Compound & System & Theory & Remark & Result \\
\hline
Br-loss channel forming SeOBr⁻ in DEA to gaseous SeOBr2 & - & PBE0-D3(BJ)//ωB97X-D3(BJ) & not checked against measurements; a ground state's spin is unsure & thermochemical threshold at 0 K -0.44 eV \\
amorphous In-Ga-Zn oxide (In:Ga:Zn = 3:2:1) & In atom (neighbours O at 2.08, 2.09, 2.13, 2.33 and 2.49 Å; nearest metal In at 3.18 Å; 2.14 Å from the defect) with the most spin in its sphere at an O vacancy (charge +1; the missing O was bonded to 3 In; nearest metals In at 2.1 Å, In at 2.4 Å, In at 3.2 Å, In at 3.3 Å and Ga at 3.5 Å) & DFT (r2SCAN) & not checked against measurements; a learned potential made the glass; it may ionize in a larger cell; this method's Ga and In couplings were 30 to 70% too small in two measured radicals; the isotropic part lacks core polarization; this form is never the stable one in HSE06 & isotropic ¹¹⁵In HFCC 2144 MHz; principal value of A(¹¹⁵In) with the smallest magnitude 2103 MHz; ¹¹⁵In hyperfine coupling tensor principal component (intermediate in magnitude) 2105 MHz; A_max(¹¹⁵In) (hyperfine principal value of largest magnitude) 2223 MHz \\